amorphous InGaZnO4 of low density (5.53 g/cm³), In atom (bonded to 5 O and 1 H; to 5 O without the defect; 2.34 Å from the defect) at interstitial H (charge -1; as H on metal; nearest metals In at 1.9 Å, In at 2.3 Å, Ga at 3.2 Å, In at 3.2 Å and In at 3.3 Å) | HSE06 on r2SCAN geometries (remark: such values missed their lab check, which had only other elements; a learned potential made the glass; usually not the lowest form at this charge) | ¹¹⁵In quadrupolar coupling constant C_Q: -366 MHz